## single Au atom on Te-deficient freestanding monolayer 1H-MoTe₂, one Te atom removed from the top surface, landing site when arriving from above, periodic 62-atom sheet
HSE06+rVV10 on r2SCAN+rVV10 geometries results
energy of the highest occupied state referenced to the atom-side vacuum level: -5.01 eV
absolute LUMO level on the vacuum scale, atom side: -4.14 eV

## Zn single atom + V_S(top) + V_S(bottom), nearest pair, in free-standing 1T-HfS₂ monolayer, adsorption site, 46-atom periodic sheet
HSE06+rVV10 on r2SCAN+rVV10 geometries results
remark: the spin state depends on the k-mesh
energy of the highest occupied state referenced to the atom-side vacuum level: -4.96 eV
absolute LUMO level on the vacuum scale, atom side: -4.65 eV

## single Co atom on Se-deficient freestanding monolayer 1H-MoSe₂, one Se atom removed from the top surface, landing site when arriving from above, periodic 80-atom sheet
r2SCAN+rVV10 results
energy of the highest occupied state referenced to the atom-side vacuum level: -5.16 eV
absolute LUMO level on the vacuum scale, atom side: -4.29 eV

## Au adatom on free-standing 1H-WS₂ monolayer with a WS_3 vacancy cut from the upper face, one W removed with three of its S neighbours, landing site when arriving from above, periodic 77-atom sheet
r2SCAN+rVV10 results
energy of the highest occupied state referenced to the atom-side vacuum level: -5.42 eV
absolute LUMO level on the vacuum scale, atom side: -5.08 eV

## one Ti atom on free-standing monolayer 1H-MoTe2 with one Mo vacancy, where it lands, in a periodic sheet of 62 atoms
r2SCAN+rVV10 results
energy of the highest occupied state referenced to the atom-side vacuum level: -4.44 eV
absolute LUMO level on the vacuum scale, atom side: -3.99 eV

## one Ag atom adsorbed on 2% biaxially tensile-strained free-standing pristine monolayer 1H-WSe₂, adsorption site, 81-atom periodic sheet
HSE06+rVV10 on r2SCAN+rVV10 geometries results
energy of the highest occupied state referenced to the atom-side vacuum level: -4.32 eV
absolute LUMO level on the vacuum scale, atom side: -3.80 eV

## single Mg atom on Se-deficient freestanding monolayer 1H-MoSe₂, one Se atom removed from the top surface, landing site when arriving from above, periodic 80-atom sheet
r2SCAN+rVV10 results
energy of the highest occupied state referenced to the atom-side vacuum level: -4.99 eV
absolute LUMO level on the vacuum scale, atom side: -4.09 eV

## one In atom on free-standing monolayer 1T-PtSe2 with two Se vacancies, one in each face and as close as they can be, where it lands, in a periodic sheet of 46 atoms
r2SCAN+rVV10 results
energy of the highest occupied state referenced to the atom-side vacuum level: -5.28 eV
absolute LUMO level on the vacuum scale, atom side: -4.75 eV